Simulation summary

compound  symmetry  method  computed lowest direct band-to-band transition energy minus band gap in DD-RSH-CAM [eV]
rhombohedral AgBiS2  R-3m  DD-RSH-CAM with spin-orbit coupling  0.62
tetragonal CO2  I-42d  DD-RSH-CAM  0.16
monoclinic Yb2AlTaO6  P21/c  DD-RSH-CAM with spin-orbit coupling  0.00
monoclinic Pb3ZrTi2O12  P2/c  DD-RSH-CAM with spin-orbit coupling  0.00
tetragonal Ba3Hf2O7  I4/mmm  DD-RSH-CAM with spin-orbit coupling  0.11
monoclinic LiPtRhO4  P2/m  DD-RSH-CAM with spin-orbit coupling  0.08
MgAl2O4 spinel  -  DD-RSH-CAM  0.01
tetragonal ordered Hg0.5Zn0.5SiAs2  I-4  DD-RSH-CAM with spin-orbit coupling  0.00